Simulation summary

We ran r2SCAN, initial state alone on rock-salt HfN in Fm-3m (element: Hf) and found that its mean initial-state estimate of the Hf 4f7/2 binding energy is 14.99 eV and its range of the initial-state estimates of Hf 4f7/2 over the sites is 0.00 eV.